DFT results

At the DFT-LDA level, the (11-20) surface of InAlO3 (R3c) (5.1 Å film) shows a surface energy of 1.5 J/m².
At the r2SCAN meta-GGA level, LiZn3 (P63/mmc) shows a lattice constant a of 5.435 Å and a lattice constant c of 4.312 Å.
At the DFT (PBEsol) level, Mg3Zn5O8 (Pm) shows a lattice constant a of 7.639 Å, a lattice constant b of 3.261 Å and a lattice constant c of 7.640 Å.
According to DFT (PBEsol), La substituting for Ba in BaH2 (Pnma) (1 in 8) has a substitution energy of 0.4 eV.
At the DFT (PBEsol) level, a (110)-oriented BeFeNiSi surface (F-43m, no. 216) (d$_{slab}$ = 7.6 Å) (remark: doubtful) shows a work function of 5.1 eV.
At the PET-OMat-S (machine-learned potential) level, the neutral Ta vacancy in tantalum disilicide (TaSi$_{2}$) (P3$_{2}$12, no. 153) (27-site supercell, μ_Si at the Si-rich limit) shows a defect formation energy of 2.3 eV.
According to MACE-MPA-0+D3(BJ) (machine-learned potential), Ga on the Ge site in ordered Ge$_{0.5}$Si$_{0.5}$O$_{2}$ (C222$_{1}$, no. 20) (1 out of 4) has a substitution energy of 1.2 eV.
According to DFT (PBE), a (100)-oriented TiNbO$_{4}$ surface (P-42$_{1}$m, no. 113) (d$_{slab}$ = 7.0 Å) has a work function of 4.7 eV.
At the PBE+D3(BJ) level, a neutral Se vacancy (next to 3 W) in NbWS2Se2 (P3m1) (24-atom cell) shows a mean outward shift of the defect site's first shell of neighbours of -0.055 Å and a largest shift of a host atom of 0.067 Å.
At the PBE+D3 level, In$_{4}$AlGaSe$_{3}$S$_{3}$ (Cm, no. 8) (remark: doubtful: it includes the strain energy of another functional's geometry) shows an energy of mixing from In4Ga2Se3S3 and In4Al2Se3S3 in the Cm structure of -7.633 meV/atom.
At the DFT (PBEsol) level, Mg$_{2}$SiGeO$_{6}$ (Cm, no. 8) shows an energy of formation of -2.6 eV per atom.
At the PBE+D3 level, the (11-20) surface of GaAlNAs (R3m) (7.1 Å film) (remark: doubtful: it includes the strain energy of another functional's geometry) shows a surface energy of 0.4 J/m².
According to DFT (PBE), F on the O site in HfZrS$_{3}$O (Amm2, no. 38) (1 out of 4) has a density of states within about 0.4 eV of the Fermi level of 0.130 states/eV per atom.
According to PET-OMat-S (machine-learned potential), the (010) face of nickel germanide (NiGe) (Pmmn, no. 59) (d$_{slab}$ = 5.0 Å) has a surface energy of 1.1 J/m².
According to DFT (PBEsol), In$_{4}$Sb$_{3}$N (P-43m, no. 215) has a density of states within about 0.4 eV of the Fermi level of 0.408 states/eV per atom.
According to DFT (PBE), ordered Ta$_{0.5}$Nb$_{0.5}$P (P-6m2, no. 187) (remark: without LO-TO splitting) has a top optical phonon of 393 cm⁻¹.
According to r2SCAN meta-GGA, Ti$_{3}$CoNi$_{2}$GeSi$_{2}$ (Pm, no. 6) (remark: doubtful: it includes the strain energy of another functional's geometry) has an energy of mixing from Ti3Co3GeSi2 and Ti3Ni3GeSi2 in the P-6 structure of 4.383 meV/atom.
According to PBE+D3(BJ), a (11-20)-oriented ordered CdS$_{0.5}$Se$_{0.5}$ surface (P3m1, no. 156) (d$_{slab}$ = 4.2 Å) (remark: doubtful: it includes the strain energy of another functional's geometry) has a surface energy of 0.5 J/m².
According to DFT (PBE), Tl$_{4}$In$_{4}$ICl$_{3}$Br$_{4}$ (I4mm, no. 107) has a density of 5.724 g/cm³, a mean distance to the nearest neighbour of 3.275 Å, a lattice constant a of 8.044 Å, a lattice constant c of 16.41 Å, a mean distance from Cl to its 14 nearest neighbours of 3.735 Å and a mean distance from I to its 14 nearest neighbours of 3.772 Å.
At the r2SCAN meta-GGA level, Mo substituting for Ta (site 1 of 2) in Hf2Ta3NbC6 (P2/m) (1 in 6) shows a lattice constant a of 5.527 Å, a lattice constant b of 3.193 Å, a lattice constant c of 7.803 Å, a mean distance from the doped site to its 6 nearest neighbours of 2.266 Å and a change in volume per atom of -0.524 %.
According to SevenNet-0 (machine-learned potential), Cd$_{2}$AlGa$_{3}$S$_{8}$ (C2, no. 5) has a volume of 24 Å³ per atom.
At the DFT-LDA level, a (100)-oriented NbWSi$_{4}$ surface (C2/m, no. 12) (d$_{slab}$ = 12.0 Å) shows a density of states within about 0.2 eV of the Fermi level of 0.535 states/eV per atom.
According to DFT (PBEsol), EuAl2 (Fd-3m) has a lattice constant a of 7.949 Å. Experiment gives it a = 8.121 Å (Cu2Mg type).
At the SevenNet-l3i5 (machine-learned potential) level, a neutral Sb-on-Fe antisite defect in half-Heusler TaFeSb (F-43m, no. 216) (24-atom cell, μ$_{i}$ = μ$_{i}$(pure element)) shows a defect formation energy of 4.2 eV.